wurtzite GaN (P63mc), Au on Ga's site, charge -1, spin 1/2, about C3v symmetry, nucleus: Ga with 4 N at 1.95 to 1.96 Å, 5.19 Å from the atom with the most spin; hybrid DFT (HSE06) (remark: the isotropic part lacks core polarization); Fermi contact term for ⁶⁹Ga: -5.42 MHz; axial hyperfine coupling constant b of ⁶⁹Ga (with A∥ = a + 2b): 0.27 MHz
β-Ga2O3 (C2/m), Mg on Ga's site next to Sn on Ga's site, charge +1, spin 1/2, on the Ga site with 6 O at a mean 2.00 Å and the Ga site with 6 O at a mean 2.00 Å, about C1 symmetry, nucleus: Ga with 6 O at 1.93 to 2.09 Å, 2.09 Å from the atom with the most spin; hybrid DFT (HSE06) (remark: the isotropic part lacks core polarization); Fermi contact term for ⁶⁹Ga: -41.3 MHz; axial hyperfine coupling constant b of ⁶⁹Ga (with A∥ = a + 2b): -0.34 MHz
gallium phosphide (GaP), P on the Ga site (P_Ga), charge -1, spin 1/2, about C3v symmetry, nucleus: Ga with 4 P at 2.35 to 2.36 Å, 6.93 Å from the atom with the most spin, mean of 3 alike; PBEsol on HSE06 geometries (remark: rough, as it's sensitive to the k-mesh; the isotropic part lacks core polarization); Fermi contact term for ⁶⁹Ga: 27.8 MHz; axial hyperfine coupling constant b of ⁶⁹Ga (with A∥ = a + 2b): 1.16 MHz
gallium arsenide (GaAs), S–Ga complex (S_As–Ga_As), charge 0, spin 1/2, about C1 symmetry, nucleus: Ga with 1 Ga at 2.37 Å and 3 As at 2.46 to 2.47 Å, 2.37 Å from the atom with the most spin; DD-PBE0 on HSE06 geometries (remark: sensitive to the k-mesh; rough, as it's sensitive to the k-mesh; the isotropic part lacks core polarization); Fermi contact term for ⁶⁹Ga: -50.6 MHz; axial hyperfine coupling constant b of ⁶⁹Ga (with A∥ = a + 2b): 0.24 MHz